Calculated properties

Compound	Space group	System	Theory	Remark	Result
a free-standing (001) film of 2 cation layers cut from polar orthorhombic (Pca21) ZrO2	-	polar axis c, with 2 H2O taken up on each face per 27 Å² cell, faces named by its polarization as cut	r2SCAN on r2SCAN+rVV10 geometries	the same calculation in r2SCAN+rVV10 missed its lab check; the film left that phase as it relaxed, and what it became depends on the search; rough, as the bare film leaves this phase	E_ads per H2O on the clean slab (negative if exothermic) -1.291 eV
borophosphosilicate glass with three B and two P to 14 Si (modelled as Si28B6P4O75)	-	one He atom, at one cell's lowest site, centred 2.92 Å from the nearest atom of the undisturbed glass, closest contact He to O 2.94 Å	r2SCAN on r2SCAN+rVV10 geometries	not checked against measurements; the glass is a bond-switching model	solution energy E_sol (gas-phase reference, negative = bound) 0.00 eV
Zn2SnO4	P4122, tetragonal	carbon-for-zinc substitution, on the 4a site with 6 O neighbours at a mean 2.13 Å	HSE06	a lower state may be missing; a further charge may be stable	highest stable charge q 2 e; minimum stable charge state 0.00 e
Si–Cl bond rupture by F⁻(aq) in the post-halogen-etch silicon model cluster Si(SiH3)3–Cl	-	6 further explicit waters, etchant at 1 mol/L, associative path	PBE0-D3(BJ)/SMD//B3LYP-D4	this method missed its lab check; the change with temperature is unreliable; rough, as its top isn't a saddle	decadic logarithm of the Eyring–Polanyi rate per bond in s⁻¹ at 80 °C with etchant at 1 mol dm⁻³ 5.4
Al0.67Sc0.33N:Ga (8.33 cat%), layered hexagonal structure with the layers fixed flat	-	clamped to the wurtzite phase's (0001) plane at -2% biaxial strain, one quasi-random Al28Sc16Ga4N48 cell	r2SCAN+rVV10	not checked against measurements	relative energy with respect to the wurtzite film 392.4 meV per formula unit
step in which adsorbed Ta(CH3)3Cl2 and adsorbed AlH(CH3)2 react to give adsorbed Ta(CH3)3Cl and adsorbed AlH(CH3)2Cl on Al-terminated Al3Ta(110)	-	-	optB88-vdW//rev-vdW-DF2	this method puts whole depositions too far uphill; an adsorbed state has a lower form, perhaps behind a barrier	reaction energy at infinite separation of the adsorbed species -1.61 eV
gaseous InF2(NMe2)	-	-	ωB97M-V//r2SCAN+rVV10	only r2SCAN+rVV10 has a lab check's verdict	dimerisation energy per dimer, negative if bound -2.68 eV
polar orthorhombic (Pca2_1) HfO2, Al on 12.5% of cation sites, Ce on 6.25% of cation sites, compensating O vacancies on 3.12% of O sites	-	stress-free, one quasi-random Hf26Al4Ce2O62 cell, uniform polarization reversal with the polar and spacer layers swapping roles	LDA	the same calculation in r2SCAN+rVV10 missed its lab check; real films switch at far lower fields	E_c (intrinsic, max. path slope, forward) 9.0 MV/cm; backward-switching intrinsic E_c, from the steepest gradient of the energy–polarization path 4.3 MV/cm